DFT results

Within r2SCAN+U, ordered Ba0.5Ca0.5MnO3 in P-62c is found to have a ΔEf of -2.49 eV per atom.
RbK2ScF6 in Fm-3m was studied in r2SCAN, where its ΔEf equals -3.48 eV per atom.
Within r2SCAN+rVV10, Tl2WO4 in C2 is found to have a ΔEf of -1.76 eV per atom. When Tl2WO4 (phase not stated) is measured, the formation enthalpy is -1159 kJ/mol (298 K).
Tb2SF4 in R-3m was studied in PBE, where its ΔEf equals -3.60 eV per atom.
Within r2SCAN, Hf6RhAs2 in P-62m is found to have a ΔEf of -0.80 eV per atom.
NaBeCl3 in C2/m was studied in r2SCAN0, where its ΔEf equals -1.84 eV per atom.
Within HSEsol, KZnP in P6_3/mmc is found to have a ΔEf of -0.52 eV per atom.
ordered Cs0.5Rb0.5CrF3 in P4/m was studied in r2SCAN+U, where its ΔEf equals -2.88 eV per atom.